[PBEsol] Rh in #225, substitutional niobium (remark: this method missed its lab check): formation energy change ΔE_form for a -1.5% hydrostatic change in cell volume = 95 meV, formation energy change ΔE_form for a +1.5% hydrostatic change in cell volume = -92 meV, ΔEf at -2% biaxial strain in the (111) plane = 193 meV, ΔEf at +2% biaxial strain in the (111) plane = -174 meV, ΔEf at -1% strain under uniaxial stress along [100] = 23 meV, ΔEf at +1% strain under uniaxial stress along [100] = -25 meV
[r2SCAN+rVV10] methylated amorphous SiO2 (a model of SiOCH), with 2.8 Si-CH3 and 1.4 OH per nm², tetrakis(dimethylamido)molybdenum adsorbed, 1.45 nm² cell (remark: one patch of a glass that a learned potential made; the slab may have a lower form): shortest nitrogen–hydrogen distance, from the molecule to the surface = 1.60 angstrom, Bader charge of the adsorbate = 0.10 e